DFT results

[optB88-vdW//rev-vdW-DF2] surface reaction CH2C(O)CHC(C)O_ads → CH2C(CH)O_ads + CCO_ads over Ru(10-11) (remark: not checked against measurements): energy change of the surface reaction, each species adsorbed on its own = -0.02 eV
[HSE06-D3(BJ)//r²SCAN+rVV10] methylated amorphous SiO2 with 2.8 × 10¹⁴ Si-CH3/cm² and 1.4 × 10¹⁴ OH/cm² (SiOCH model), reaction SiMe3(NHSiMe3) → hmds* + H* (by N-H scission, opening one of the surface's Si-O bonds; SiMe3(NHSiMe3) = hexamethyldisilazane), slab cell with a surface area of 1.45 nm² (remark: not checked against measurements; one patch of a glass that a learned potential made; the slab may have a lower form): energy of the adsorbed products relative to the separated reactants = 0.86 eV
[RPBE//rev-vdW-DF2] elementary step CH3OH* + * → CH2OH* + H* on C54-TiSi2(111) with Si termination (remark: not checked against measurements): energy change of the surface reaction, each species adsorbed on its own = 0.31 eV
[optB88-vdW//rev-vdW-DF2] dissociation of adsorbed SiHOC(CH3)(CHC(CH3)(O)) into acac* and SiH* on Mo(111), acac: acetylacetonate (remark: not checked against measurements): energy change of the surface reaction, each species adsorbed on its own = -0.52 eV